formula	space group	functional	shear modulus μ [GPa]	tensile modulus [GPa]	Poisson's ratio σ	crystallographic density D_x [g cm⁻³]	bulk modulus −V(∂P/∂V) [GPa]	A_U
Rb2NaMnF6	I4/mmm, no. 139	r2SCAN+U	26.6	67.0	0.26	4.01	46.7	0.02